Computed values

orthorhombic lithium silver chloride LiAg$_{2}$Cl$_{3}$ in Cmcm, No. 63 was studied in r²SCAN, where its hole effective mass m$_{h}$* harmonically averaged over directions equals 0.727 m_e, its median optical excitation energy equals 8.762 eV and its energy per atom referenced to the I4/mmm atomic arrangement equals -5.090 meV per atom. Within r²SCAN, K2CaBr4 in I4/mmm (on the lattice of Rb2CaBr4) is found to have a hole effective mass m$_{h}$* harmonically averaged over directions of 2.087 m_e. monoclinic Pb$_{3}$CdSeTe$_{3}$ in Cm, No. 8 (+1% (001) biaxial strain) was studied in GLLB-SC, where its hole effective mass m$_{h}$* harmonically averaged over directions equals 0.328 m_e. monoclinic lithium lutetium ruthenium oxide LiLu$_{2}$RuO$_{6}$ in C2/m, No. 12 was studied in r²SCAN, where its hole effective mass m$_{h}$* harmonically averaged over directions equals 1.839 m_e and its maximum spin magnetic moment on a single atom equals 2.068 Bohr magnetons. Within PBEsol, monoclinic Pb$_{4}$CdS$_{2}$Te$_{3}$ in Cm, No. 8 (at 2 gigapascals) (remark: doubtful: the gap is so narrow that the bands may be inverted) is found to have a hole effective mass m$_{h}$* harmonically averaged over directions of 0.176 m_e. HgMg2SeTe2 in C222 was studied in BLYP, where its hole effective mass m$_{h}$* harmonically averaged over directions equals 0.433 m_e. Within r²SCAN, trigonal Ho$_{2}$CN$_{2}$O$_{2}$ in P$\bar{3}$m1, No. 164 is found to have a hole effective mass m$_{h}$* harmonically averaged over directions of 2.137 m_e and a maximum spin magnetic moment on a single atom of 3.903 Bohr magnetons. Within PBEsol, monoclinic magnesium lead sulfide MgPb$_{3}$S$_{4}$ in C2/m, No. 12 (-1% (001) biaxial strain) is found to have a hole effective mass m$_{h}$* harmonically averaged over directions of 0.214 m_e, an E(ε) − E(0) of 1.699 meV per atom and a mean in-plane stress σ$_{∥}$ (positive = tensile) of -1.115 GPa. trigonal BaRhAsO$_{6}$ in P$\bar{3}$1c, No. 163 was studied in r²SCAN, where its hole effective mass m$_{h}$* harmonically averaged over directions equals 1.882 m_e and its maximum spin magnetic moment on a single atom equals 1.064 Bohr magnetons. Within r²SCAN, Pb2HgZnSe4 in Pm is found to have a hole effective mass m$_{h}$* harmonically averaged over directions of 0.590 m_e. Within r²SCAN+D3(BJ), triclinic C$_{18}$H$_{12}$Br$_{4}$ in P$\bar{1}$, No. 2 (+2.4% equibiaxial strain in (001), other strain components zero) (remark: doubtful) is found to have a hole effective mass m$_{h}$* harmonically averaged over directions of 0.634 m_e. monoclinic AgAuGeO$_{2}$ in C2/c, No. 15 was studied in PBEsol, where its hole effective mass m$_{h}$* harmonically averaged over directions equals 0.420 m_e.